Computed values

Within r²SCAN+rVV10, Ba2CeCu2Te5 (C2/m) is found to have an absolute value of the nuclear quadrupole coupling constant of copper of 12.3 MHz and a maximum copper nuclear quadrupole resonance (NQR) frequency of 6.23 MHz.
Within r²SCAN+rVV10, tetragonal Sr<sub>4</sub>SbAs<sub>2</sub> (I-42d) is found to have an absolute value of the nuclear quadrupole coupling constant of antimony of 65.4 MHz, a maximum antimony nuclear quadrupole resonance (NQR) frequency of 19.6 MHz, an EFG tensor eigenvalue V<sub>zz</sub> for As of -4.72 ×10²¹ V/m², an asymmetry parameter of the electric field gradient at As of 0.58, an absolute value of the nuclear quadrupole coupling constant of arsenic of 35.5 MHz and a maximum arsenic nuclear quadrupole resonance (NQR) frequency of 18.7 MHz.